Computed values

According to LC-ωPBE-D3(BJ)/SMD//B3LYP-D4, Si–N bond cleavage by aqueous OH⁻ in the silicon nitride cluster model SiF$_3$-N(SiH$_3$)$_2$ (explicit solvation by 3 further H2O, 1 mol dm⁻³ etchant, associative mechanism as an alternative to the lowest route found) (remark: this method missed its lab check; rough, as a constrained structure stands in for a saddle; ωB97M-V's Si-N barriers are far below those from measured etch rates) has an activation free energy at 25 °C (largest rise from the reactants or any earlier minimum) of 80.5 kJ mol⁻¹. According to r2SCAN+rVV10//rev-vdW-DF2, the reaction Ta(NH2)F4* → TaF4* + NH2* on N-terminated ε-TaN(10-11) (remark: the same calculation in rev-vdW-DF2 missed its lab check; an earlier saddle may be higher) has an intrinsic activation energy of the surface step, from the adsorbed reactant of 0.67 eV. At the DLPNO-CCSD(T)/CBS//B3LYP-D4 plus ωB97M-V/SMD solvation level, OH⁻ attack on Ge(OH)$_3$-H in water leading to Ge–H cleavage (explicit solvation by 3 further H2O, 1 mol dm⁻³ etchant, associative mechanism as an alternative to the lowest route found) (remark: this method missed its lab check; ωB97M-V's barriers for Ge and SiGe are far above those from measured etch rates) shows an activation free energy at 25 °C (largest rise from the reactants or any earlier minimum) of 121.2 kJ mol⁻¹. At the HSE06 + transition-state theory with r2SCAN prefactors level, interstitial H in a non-crystalline In-Ga-Zn mixed oxide (In:Ga:Zn = 2:2:1 by moles of metal) (sample mean) (remark: a learned potential made the glass; the activation energy is too high, to judge by measurements) shows a log10 of the defect diffusivity in cm²/s, charge +1, 100 °C of -18.4, a log10 of the defect diffusivity in cm²/s, charge +1, 200 °C of -14.8, a log10 of the defect diffusivity in cm²/s, charge +1, 300 °C of -12.4 and a log10 of the defect diffusivity in cm²/s, charge +1, 400 °C of -10.8. According to transition-state theory on r2SCAN+rVV10, the reaction Si-O + HCl → Si-Cl + H-O of one molecule with one Si-O bond in a-SiO$_2$ with OH:Si = 1:6 (Si$_{36}$O$_{75}$H$_6$ cell) (a single typical 1.6 Å bond between the attacked Si (bound to 4 O) and the leaving O (bound to 2 Si, bond angle 150°)) (remark: not checked against measurements; the glass is a bond-switching model; no tunnelling or back reaction) has a log10 prefactor (s⁻¹, incl. ZPE term, 900 °C) of 10.9. At the ωB97M-V//ωB97X-D3(BJ) level, the reaction MnS$_2$(g) + e⁻ → MnS(g) + S⁻(g) (remark: not checked against measurements; spin-contaminated) shows an E$_{th}$ (thermochemical, 0 K) of 0.89 eV. According to ωB97M-V/SMD//B3LYP-D4, aqueous Si–Si bond cleavage in SiH(SiH$_3$)$_2$-SiH$_3$ (a cluster model of silicon) by H2O with the assistance of NH$_3$ (with 3 extra explicit water molecules and 1 M etchant, via an associative route) (remark: this method missed its lab check) has an activation free energy at 25 °C (largest rise from the reactants or any earlier minimum) of 101.9 kJ mol⁻¹, a common logarithm of the transition-state theory (TST) rate per bond per second in 1 molar etchant at 25 °C of -5.1 and a log k$_2$ (Eyring, per bond, k$_2$ in M⁻¹ s⁻¹, 25 °C, infinite dilution) of -5.1. At the HSE06 ΔSCF on r2SCAN geometries level, an In atom (neighbours O at 2.03, 2.12, 2.25, 2.26 and 2.59 Å; H at 1.96 Å; nearest metal Ga at 2.95 Å; 1.96 Å from the defect) at an O vacancy holding two H (charge +2; as one H on metal and a hydroxyl; the missing O was bonded to 2 In and 1 Zn; nearest metals In at 2.0 Å, In at 2.1 Å, Zn at 2.3 Å, In at 3.2 Å and Zn at 3.3 Å) in amorphous InGaZnO_x (In/Ga/Zn molar ratio 5/1/3) (remark: not checked against measurements; a learned potential made the glass; without the cell's charged background, about 0.2 eV higher per unit of positive charge) shows a ΔE$_B$(In 3d) with respect to the pristine-film In average of 0.77 eV.